Calculated properties

Q: What does HSE06+rVV10 on r2SCAN+rVV10 geometries give for one Na atom on free-standing monolayer 1H-MoSe2 with one Mo vacancy (remark: the same calculation in r2SCAN+rVV10 missed its lab check)?
A: The E_bind at the most favourable binding site, free-atom reference, positive when bound is 2.79 eV, the ΔETS for atom permeation, referenced to the gas-phase atom is -1.81 eV, the lowest-energy-site energy with respect to an adatom on the pristine monolayer is -1.63 eV and the ETS for penetration vs. adatom on the pristine sheet is -0.65 eV.

Task: estimate the r²SCAN result for ZrB2, amorphous phase (spin-restricted, neighbours counted up to 0.45 Å beyond the summed covalent radii) (remark: a learned potential made the glass).
Answer: average B-B distance 1.78 Å, mean B–Zr bond distance 2.59 Å and average Zr-Zr distance 3.35 Å

Q: What does r2SCAN + Boltzmann transport with a constant mean free path give for Li7Pb2 (P-3m1) (r2SCAN structure) (remark: this method missed its lab check; so anisotropic that a polycrystal's value can lie far from the mean)?
A: The ordinary Hall effect (OHE) coefficient in a weak a-axis magnetic field at 295 K (negative for electrons) is 9.64 ×10⁻¹⁰ m³/C, the low-field ordinary Hall coeff. (295 K, B ∥ c, n-type negative) is 8.42 ×10⁻¹⁰ m³/C and the direction-averaged initial slope dρ_H/dB of the ordinary Hall resistivity at 295 K (negative if electron-like) is 9.23 ×10⁻¹⁰ m³/C.

Q: What does GGA-PBEsol give for Nd-doped tetragonal (P42/nmc) HfO2 with Nd on 6.25% of cation sites and compensating vacancies on 1.56% of O sites (film constrained in plane to the (111) net of the polar phase, biaxially strained by 0%, own lowest-energy orientation, alloy modeled by one Hf30Nd2O63 SQS) (remark: not checked against measurements; the tetragonal cell is distorted, and is tetragonal only on average)?
A: The average high-frequency dielectric constant ε∞ is 5.11.

Q: What does r²SCAN give for a substitutional tantalum impurity at the gallium site (TaGa) in β-Ga2O3 (C2/m) (4i Wyckoff site, 6 O neighbours, mean distance 2.00 Å) (remark: a lower state may be missing; the spin is unsure)?
A: The unpaired electron count at charge +2 is 0.0 and the unpaired electron count at charge +1 is 1.

Q: What does rev-vdW-DF2 on r2SCAN+rVV10 geometries give for one Cl2 molecule in non-crystalline SiCN hydrogenated to 39 at.% H (cell formula Si36N22C28H54) (lowest-energy interstitial site of one cell, centre 2.85 Å from the nearest pristine host atom, shortest contact with the host Cl···H 2.44 Å) (remark: not checked against measurements; the glass is a bond-switching model; for the intact gas, which may also react with the glass)?
A: The solution energy E_sol (gas-phase reference, negative = bound) is -0.43 eV.

Task: estimate the r2SCAN+rVV10 result for a 2-atom W cluster on bare InP(110) (lowest form found, including any reaction with the surface) (remark: an atom lies within the surface; it reacts with the surface, and a lower structure may well be missing).
Answer: minimum intra-cluster W-W bond length 3.00 Å, closest contact with a surface P atom 2.28 Å, cluster net charge from Bader analysis 1.46 e, sum of the Hirshfeld spin moments of the cluster atoms 0.0 μ_B and energy to detach the cluster from the support with its shape held frozen (positive if bound) 9.52 eV

Task: estimate the PBEsol ΔSCF on r2SCAN+rVV10 geometries result for a C atom (bonded to H, C and N; 1.5 Å above the adsorbate-free surface's top heavy atom) of intact adsorbed imidazole on OH-terminated m-HfO2(-111) (terminal OH: 2.3 nm⁻², bridging OH: 2.3 nm⁻²) (surface coverage 0.76 nm⁻²) (remark: not checked against measurements).
Answer: core-level C 1s binding-energy shift (relative to C bonded to H, C and N in gaseous imidazole, 1.37 and 1.37 Å from its heavy neighbours) 0.31 eV

Task: estimate the r2SCAN+rVV10 result for the 6-cation-layer free-standing (10-10) slab of hexagonal wurtzite AlN (P63mc) ((2×1) surface cell of 31 Å², 3 H2O adsorbed per side) (remark: not checked against measurements).
Answer: ECN of cation layer 1 from each surface, averaged over the two sides 3.9, ECN of cation layer 2 from each surface, averaged over the two sides 4.0 and ECN of cation layer 3 from each surface, averaged over the two sides 4.0

Task: estimate the scalar-relativistic r2SCAN result for the hydrogen–sodium neutral-atom pair in isolation (lowest-energy electronic solution found, interaction potential in units of the bare nucleus–nucleus Coulomb energy) (remark: not checked against measurements).
Answer: ratio of the interatomic potential to the unscreened nuclear Coulomb repulsion at 0.6 Å 0.0799, ratio of the interatomic potential to the unscreened nuclear Coulomb repulsion at 0.7 Å 0.0633, ratio of the interatomic potential to the unscreened nuclear Coulomb repulsion at 0.8 Å 0.0498, ratio of the interatomic potential to the unscreened nuclear Coulomb repulsion at 0.9 Å 0.0375, ratio of the interatomic potential to the unscreened nuclear Coulomb repulsion at 1 Å 0.0260 and ratio of the interatomic potential to the unscreened nuclear Coulomb repulsion at 1.1 Å 0.0157

Q: What does r²SCAN give for polar orthorhombic (Pca21) ZrO2 with Sc on 12.5% of the cation sites and F on 6.25% of the anion sites (stress-free, one quasi-random Zr28Sc4O60F4 cell, uniform polarization reversal with oxygen crossing the cation planes, through Pbcm) (remark: not checked against measurements)?
A: The barrier height for polarization switching is 124.3 meV per formula unit, the energy of the switched state referenced to the as-built state, dopants staying on the same sites is -0.1 meV per formula unit and the ferroelectric polarization Ps along c, half of the total reversal 2P_s is 63.6 μC/cm2.

Task: estimate the r2SCAN-D4//PBE0-D3(BJ) result for the gas-phase reaction SeCl → Se + Cl.
Answer: bond strength as the dissociation enthalpy at T = 298 K 276.3 kJ/mol

Task: estimate the transition-state theory with Eckart tunneling on PW6B95-D3(BJ)//ωB97X-D3(BJ) result for the gas-phase reaction NH3 + Si(OCH3)(OSiH3)3 → Si(OH)(OSiH3)3 + CH3NH2 (second reactant: a molecular model of a methoxy group; surface modeled: silica) (remark: not checked against measurements).
Answer: log10 of the bimolecular rate constant in cm³/(molecule·s) at 100 °C (high-pressure limit) -54.4, log10 of the bimolecular rate constant in cm³/(molecule·s) at 200 °C (high-pressure limit) -45.8, log10 of the bimolecular rate constant in cm³/(molecule·s) at 300 °C (high-pressure limit) -40.2 and log10 of the bimolecular rate constant in cm³/(molecule·s) at 400 °C (high-pressure limit) -36.2

Task: estimate the r2SCAN ΔSCF on HSE06 geometries result for the mean line of the regular N atoms inside the GaN in a stack of Al2O3 layer on the (0001) surface of GaN (remark: one small model of the interface; the glass has partly ordered).
Answer: N 1s CEBE relative to Ev of GaN, calibrated using a single measured line 395.74 eV

Q: What does r2SCAN with HSE06 band edges give for a substitutional barium atom (BaC) in diamond (C) (growth conditions chosen to minimise the dopant's formation energy, chemical potentials of -1 eV (Ba) and 0.12 eV (C) referenced to the elements) (remark: not converged with the cell's size; not checked against measurements)?
A: The E_f(q = +1, EF = E_VBM) is 23.59 eV, the E_f(q = 0, EF = E_VBM) is 25.44 eV, the E_f(q = -1, EF = E_VBM) is 29.07 eV, the E_f(q = -2, EF = E_VBM) is 33.26 eV and the formation energy with the Fermi level at midgap is 25.44 eV.

Task: estimate the rev-vdW-DF2 result for the reaction Ir(EtCp)(chd)* → Ir(EtCp)* + chd* on Ir(111) precovered with 1.2 (EtCp) per nm² (1.61 nm² cell, chd: 1,3-cyclohexadiene) (remark: this method missed its lab check on clean surfaces' barriers; the clean surface's value is doubtful; it binds differently on the clean surface).
Answer: transition-state destabilisation relative to the clean surface, both energies referenced to the gas (positive = less stable) 2.30 eV

Task: estimate the r2SCAN-D4/SMD//B3LYP-D4 result for the aqueous cleavage of the Si-O bond of C6H18O3Si3 (SMILES C[Si]1(C)O[Si](C)(C)[O:2][Si:1](C)(C)O1, between its mapped atoms) by OH⁻ (associative pathway, 3 additional explicit waters, etchant concentration 1 mol/L) (remark: this method missed its lab check; the change with temperature is unreliable).
Answer: log10 of the per-bond transition state theory rate in s⁻¹ at 80 °C in 1 M etchant 1.2

Task: estimate the LAK on r2SCAN geometries result for a Ga atom (bonded to 4 O at 1.80 to 1.85 Å) (the lower in coupling of 2 such) in a-InGaZnO (In:Ga:Zn = 1:2:1) (pristine structure from quench run 3) (remark: such values missed their lab check; a learned potential made the glass).
Answer: ⁷¹Ga C_Q -11.8 MHz

Task: estimate the r²SCAN result for the Σ33 (714)[11-2] symmetric tilt grain boundary in diamond-cubic Si (remark: not checked against measurements; may depend on the cell's size).
Answer: W_sep referenced to bulk-cut surfaces after relaxation 2.69 J/m²

Task: estimate the r2SCAN+rVV10 result for aniline adsorbed on Ru(0001), with a full layer of H in fcc hollows (adsorbed without dissociation, 0.99/nm²).
Answer: surface distortion energy 0.01 eV, distortion energy of the adsorbate, E_dist,ads 0.01 eV, adsorbate-slab interaction energy, excluding deformation energies -0.84 eV and nonlocal dispersion contribution to the adsorption energy -0.53 eV

Q: What does HSE06 on r2SCAN+rVV10 geometries give for halite-type Al0.67Sc0.33N with gadolinium replacing 4.17% of the host cations (0 GPa, Al30Sc16Gd2N48 quasirandom supercell, single configuration) (remark: the same calculation in r2SCAN+rVV10 missed its lab check)?
A: The E − Ewz is 165.0 meV per formula unit.

Q: What does PBE0-D3(BJ)//ωB97X-D3(BJ) give for the gas-phase dissociation Mg(tBu)Cl → MgCl + tBu (remark: not checked against measurements)?
A: The bond dissociation energy D_0 is 1.83 eV.

Q: What does r2SCAN+rVV10 give for the polar Pca2₁ phase of HfO2 with 3.12 cat.% Mg and compensating vacancies on 1.56% of O sites ((001) film, +2% epitaxial strain, one Hf31MgO63 SQS supercell)?
A: The mass density ρ is 10.003 g cm⁻³ and the effective IR-active phonon frequency is 286 cm^-1.

Q: What does ωB97M-V without VV10//ωB97X-D3(BJ) give for gaseous ZrCl3(OiPr) (name: trichloro(isopropoxo)zirconium)?
A: The dipole moment is 3.88 D.